Mg$_{2}$Zn$_{3}$Si$_{4}$As$_{9}$ [C2]
functional: a learned potential, at 300 K with vibrations, on a structure that the potential relaxed and DFT didn't
finite-temperature volume V at 300 K (MLIP, vibrations included): 22.29 Å³ per atom

γ-titanium monohydride [P4$_{2}$/mmc]
functional: r²SCAN
ΔH$_{f}$: -0.42 eV/atom

RaAu [Pm-3m], wavelength: 633, thickness: 10
functional: PBEsol, for the best-conducting or the mean polarisation
remark: above a zero of ε1 at 2.46 eV that is too damped to count
first plasmon energy E$_{p}$ (best-conducting or mean polarisation): 8.55 eV

BaNH [I4mm]
functional: r²SCAN
ρ: 4.84 g/cm3
energy above the lowest-energy combination of other phases: -81 meV/atom
cohesive energy E$_{c}$: 3.79 eV/atom

CuS (copper(II) sulfide) [P-3m1]
functional: r²SCAN+rVV10
ΔH$_{f}$: -0.25 eV/atom
experiment: CuS (hexagonal, P63/mmc): formation enthalpy = -53 kJ/mol

LuOI (lutetium oxyiodide) [P4/nmm], temperature: 300
functional: Boltzmann equation in PET-MAD, on a structure that the potential relaxed and DFT didn't
average κ$_{L}$ at 300 K (MLIP, BTE): 6.10 W m-1 K-1
highest principal lattice thermal conductivity at 300 K from the Peierls–Boltzmann equation with a machine-learned force field: 8.91 W m-1 K-1
lattice thermal conductivity along the least conductive direction at 300 K (BTE, machine-learned potential): 0.47 W m-1 K-1
ratio of maximum to minimum directional lattice thermal conductivity at 300 K from the Boltzmann transport equation with a machine learning interatomic potential: 18.78
directionally averaged lattice thermal conductivity κ$_{L}$ of the isotopically pure crystal at 300 K from the phonon BTE with an ML potential: 6.11 W m-1 K-1
mean ratio of phonon linewidth to phonon frequency at 300 K from the Boltzmann equation with MLIP force constants: 1.8 %

LiAgSb [F-43m]
functional: r²SCAN
spectral width of the transparent region above the lowest plasmon frequency: 0.44 eV
energy width of the hyperbolic regime: 0.00 eV
C* (CIE L*C*h): 81
CIELAB lightness: 81
redness (a*): 5
b* (yellowness/blueness): 81

CsZr$_{2}$Te$_{6}$ [Immm]
functional: r²SCAN+rVV10
cell volume per atom: 33.3 Å³ per atom